Calculated properties

crystal  space group  functional  remark  mixing energy relative to Ba2Cu2CoO2S2 and Ba2Cu2CoO2Se2 in the I4/mmm structure [meV per atom]
Ba2Cu2CoO2SeS  No. 65  HSE  doubtful: it includes the strain energy of another functional's geometry  10.09